{"formula": "the reaction Rh(C2H4)2(acac)* → Rh(C2H4)2* + acac* on Rh(211) precovered with 7.9 NH per nm²", "case": "1.78 nm² cell, acac: acetylacetonate", "xc": "harmonic transition-state theory on rev-vdW-DF2", "remark": "this method missed its lab check on clean surfaces' barriers; may be too fast, as any rise to the separated fragments isn't counted", "log10 of the forward rate constant in s⁻¹ (200 °C)": -6.8, "log10 of the forward rate constant in s⁻¹ (300 °C)": -3.3, "log10 of the forward rate constant in s⁻¹ (400 °C)": -0.9, "log10 of the reaction probability per collision from the gas (300 °C, if the layer doesn't block it)": -11.2}
{"formula": "reaction Ru(Me-amd)2(CO)2* + O* → Ru(Me-amd)2(CO)* + CO2* on Ru(0001)", "case": "Me-amd: N,N'-dimethylacetamidinate", "xc": "harmonic transition-state theory on r2SCAN+rVV10//rev-vdW-DF2", "remark": "the same calculation in rev-vdW-DF2 missed its lab check on barriers; the saddle is only one stage's, and another may be higher; a lower path, on which other bonds change too, may exist; the barrier may be far too high, as the path may not begin at the reactant's lowest pose; DFT didn't follow the whole path", "log10 of the forward rate constant in s⁻¹ (200 °C, per site at unit coverages)": -12.3, "log10 of the forward rate constant in s⁻¹ (300 °C, per site at unit coverages)": -7.8, "log10 of the forward rate constant in s⁻¹ (400 °C, per site at unit coverages)": -4.6, "log10 of the backward rate constant in s⁻¹ (300 °C, per site at unit coverages)": 3.3}
{"formula": "surface reaction HCOOH(ads) → CHOH(ads) + O(ads) on Ir(111) precovered with 1.9 ethylcyclopentadienyl groups per nm²", "case": "supercell area of 1.61 nm²", "xc": "harmonic transition-state theory on r2SCAN+rVV10//rev-vdW-DF2", "remark": "the same calculation in rev-vdW-DF2 missed its lab check on clean surfaces' barriers", "log10 of the forward rate constant in s⁻¹ (200 °C)": 3.7, "log10 of the forward rate constant in s⁻¹ (300 °C)": 4.8, "log10 of the forward rate constant in s⁻¹ (400 °C)": 5.6, "log10 of the backward rate constant in s⁻¹ (300 °C, per site at unit coverages)": 6.8}